Calculated properties

| crystal | space group | theory | formation energy [eV per atom] |
|---|---|---|---|
| CsCoMo<sub>2</sub>O<sub>8</sub> | C2/m, No. 12 | r2SCAN+U | -1.85 |
| MgZnAl<sub>2</sub> | I-4m2, No. 119 | r2SCAN | 0.02 |
| Sr6AlSb2 | P-62m | r2SCAN+rVV10 | -0.74 |
| NaEuW2O8 | I-4 | r2SCAN | -2.60 |